First-principles data

| Compound | System | Method | Remark | Result |
|---|---|---|---|---|
| clean W(110) | inhibitor layer of phenylphosphonic acid (bound by PhPO3H2 → PC6H6O3* + ½ H2), 1.48 nm² supercell | rev-vdW-DF2//r²SCAN+rVV10 | r2SCAN+rVV10 missed its lab check on layers' densities and losses | reaction energy per added molecule (from 0 to 0.7 per nm²) -4.81 eV; reaction energy per added molecule (from 0.7 to 1.3 per nm²) -4.92 eV; reaction energy per added molecule (from 1.3 to 2 per nm²) -4.45 eV; reaction energy per added molecule (from 2 to 2.7 per nm²) -1.41 eV |
| wurtzite-type CoO(0001) surface with a bridging OH coverage of 5.7 nm⁻² (model of the native oxide of Co) | inhibitor layer of butylphosphonic acid (bound by BuPO3H2 → PC4H10O3* + H*), 1.40 nm² supercell | r²SCAN+rVV10 | this method missed its lab check on layers' densities and losses; some protons have moved | reaction energy per added molecule (from 0 to 0.7 per nm²) -3.22 eV; reaction energy per added molecule (from 0.7 to 1.4 per nm²) -3.70 eV; reaction energy per added molecule (from 1.4 to 2.1 per nm²) -3.60 eV; reaction energy per added molecule (from 2.1 to 2.8 per nm²) -2.16 eV; reaction energy per added molecule (from 2.8 to 3.6 per nm²) -1.18 eV |
| non-crystalline HfO2 with 6.7 surface OH groups per square nanometer | inhibitor layer of aniline (bound by aniline + OH* → C6H6N* + H2O), 1.19 nm² supercell | optB88-vdW//r²SCAN+rVV10 | r2SCAN+rVV10 missed its lab check on layers' densities and losses; one patch of a glass that a learned potential made; the full layer is unfavourable at 200 °C and 100 Pa | reaction energy per added molecule (from 3.3 to 4.2 per nm²) 0.55 eV; reaction energy per added molecule (from 4.2 to 5 per nm²) 1.20 eV |
| bare m-WO3(001) surface | ordered monolayer of the amine C12H27N (R-NH2 → RNH2*, R = dodecyl) | rev-vdW-DF2 | not checked against measurements; a small difference, which magnifies errors | reaction energy per added molecule (on going from 1.84 to 3.69 per nm², negative if favourable) -2.5 eV |
| bare Cu2O(111) | ordered monolayer of the phosphonic acid C2H7O3P (R-PO(OH)2 → RPO3H* + H*, R = ethyl, H* on a surface anion) | rev-vdW-DF2 | not checked against measurements; a non-stoichiometric surface may be more stable; a small difference, which magnifies errors; at one density or more, not every molecule is bonded to the surface; at one density or more, protons moved, so the layer isn't quite the equation's product; at one density or more, includes a rearrangement of the surface | reaction energy per added molecule (on going from 3.23 to 4.84 per nm², negative if favourable) -1.6 eV |
| clean Mo(110) | inhibitor layer of methoxytrimethylsilane (bound by SiMe3(OMe) → SiC4H11O* + ½ H2), 1.54 nm² supercell | optB88-vdW//r²SCAN+rVV10 | r2SCAN+rVV10 missed its lab check on layers' densities and losses | reaction energy per added molecule (from 0 to 0.7 per nm²) -1.14 eV; reaction energy per added molecule (from 0.7 to 1.3 per nm²) -0.94 eV; reaction energy per added molecule (from 1.3 to 2 per nm²) -1.39 eV; reaction energy per added molecule (from 2 to 2.6 per nm²) -1.10 eV |
| clean TiN(100) surface | inhibitor layer of ethanol (bound by EtOH → C2H5O* + ½ H2), 1.78 nm² supercell | optB88-vdW//r²SCAN+rVV10 | r2SCAN+rVV10 missed its lab check on layers' densities and losses | reaction energy per added molecule (from 0 to 0.6 per nm²) -1.38 eV; reaction energy per added molecule (from 0.6 to 1.1 per nm²) -1.50 eV; reaction energy per added molecule (from 1.1 to 2.2 per nm²) -1.54 eV; reaction energy per added molecule (from 2.2 to 2.8 per nm²) -1.53 eV; reaction energy per added molecule (from 2.8 to 3.9 per nm²) -1.64 eV; reaction energy per added molecule (from 3.9 to 4.5 per nm²) -1.63 eV |
| bare Ru(0001) | inhibitor layer of isopropanol (bound by iPrOH → C3H7O* + ½ H2), 1.57 nm² cell | optB88-vdW//r²SCAN+rVV10 | r2SCAN+rVV10 missed its lab check on layers' densities and losses | reaction energy per added molecule (from 0 to 0.6 per nm²) -1.18 eV; reaction energy per added molecule (from 0.6 to 1.3 per nm²) -1.16 eV; reaction energy per added molecule (from 1.3 to 1.9 per nm²) -1.10 eV; reaction energy per added molecule (from 1.9 to 2.5 per nm²) -1.14 eV; reaction energy per added molecule (from 2.5 to 3.2 per nm²) -0.98 eV; reaction energy per added molecule (from 3.2 to 3.8 per nm²) -0.81 eV |
| α-cristobalite SiO2(101) with 4.9 NH2 per nm² | inhibitor layer of butanethiol (bound by BuSH + NH2* → C4H9S* + NH3), 1.63 nm² cell | ωB97M-V//r²SCAN+rVV10 | r2SCAN+rVV10 missed its lab check on layers' densities and losses; the slab has a lower form; this layer may not form | reaction energy per added molecule (from 3.7 to 4.3 per nm²) -0.26 eV; reaction energy per added molecule (from 4.3 to 4.9 per nm²) -0.35 eV |
| clean Cu(100) | ordered monolayer of the phosphonic acid C6H7O3P (R-PO(OH)2 → RPO3H* + ½ H2, R = phenyl) | BEEF-vdW on rev-vdW-DF2 geometries | not checked against measurements; a small difference, which magnifies errors; at one density or more, a proton has passed between the heads, so the equation gives their average form | reaction energy per added molecule (on going from 4.51 to 5.26 per nm², negative if favourable) 2.3 eV |
| bare wurtzite ZnO(10-10) | ordered monolayer of the thiol C18H38S (R-SH → RS* + H*, R = octadecyl, H* on a surface anion) | BEEF-vdW on rev-vdW-DF2 geometries | not checked against measurements; a small difference, which magnifies errors | reaction energy per added molecule (on going from 2.98 to 3.98 per nm², negative if favourable) -2.9 eV; reaction energy per added molecule (on going from 3.98 to 4.47 per nm², negative if favourable) -0.8 eV |
| a-Si3N4 with an areal density of 4.3 per nm² for NH2 and 4.3 per nm² for NH | inhibitor layer of methanethiol (bound by MeSH + NH2* → CH3S* + NH3), 1.16 nm² supercell | rev-vdW-DF2//r²SCAN+rVV10 | r2SCAN+rVV10 missed its lab check on layers' densities and losses; one patch of a glass that a learned potential made; the slab has a lower form; this layer may not form | reaction energy per added molecule (from 0 to 0.9 per nm²) -0.24 eV; reaction energy per added molecule (from 0.9 to 1.7 per nm²) -0.19 eV; reaction energy per added molecule (from 1.7 to 2.6 per nm²) -0.12 eV; reaction energy per added molecule (from 2.6 to 3.4 per nm²) 0.00 eV; reaction energy per added molecule (from 3.4 to 4.3 per nm²) 0.45 eV |
| pristine α-Al2O3(0001) | ordered monolayer of the phosphonic acid C8H19O3P (R-PO(OH)2 → RPO3H* + H*, R = octyl, H* on a surface anion) | rev-vdW-DF2 | not checked against measurements; a small difference, which magnifies errors; at one density or more, protons moved, so the layer isn't quite the equation's product; at one density or more, includes a rearrangement of the surface | reaction energy per added molecule (on going from 2.56 to 3.41 per nm², negative if favourable) -2.0 eV; reaction energy per added molecule (on going from 3.41 to 5.11 per nm², negative if favourable) -3.6 eV |
| hydroxylated m-ZrO2(-111), bridging OH coverage 4.5 nm⁻² | inhibitor layer of butanal (bound by butanal + H* → C4H9O*), 1.33 nm² supercell | r²SCAN+rVV10 | this method missed its lab check on layers' densities and losses | reaction energy per added molecule (from 0 to 0.8 per nm²) -1.51 eV; reaction energy per added molecule (from 0.8 to 1.5 per nm²) -1.50 eV; reaction energy per added molecule (from 1.5 to 2.3 per nm²) -1.51 eV; reaction energy per added molecule (from 2.3 to 3 per nm²) -1.36 eV; reaction energy per added molecule (from 3 to 3.8 per nm²) -0.66 eV |
| amorphous TiO2 with 4.1 OH per nm² | inhibitor layer of bis(dimethylamino)dimethylsilane (bound by SiMe2(NMe2)2 + H* → SiC4H12N* + C2H7N), 1.46 nm² cell | optB88-vdW//r²SCAN+rVV10 | r2SCAN+rVV10 missed its lab check on layers' densities and losses; one patch of a glass that a learned potential made | reaction energy per added molecule (from 0 to 0.7 per nm²) -1.54 eV; reaction energy per added molecule (from 0.7 to 1.4 per nm²) -1.48 eV; reaction energy per added molecule (from 1.4 to 2 per nm²) -1.20 eV; reaction energy per added molecule (from 2 to 2.7 per nm²) -0.79 eV |
| bare Ta(110) | ordered monolayer of the phosphonic acid C12H27O3P (R-PO(OH)2 → RPO3* + H2, R = dodecyl) | BEEF-vdW on rev-vdW-DF2 geometries | not checked against measurements; a small difference, which magnifies errors | reaction energy per added molecule (on going from 3.72 to 4.35 per nm², negative if favourable) -4.0 eV; reaction energy per added molecule (on going from 4.35 to 5.21 per nm², negative if favourable) -0.7 eV |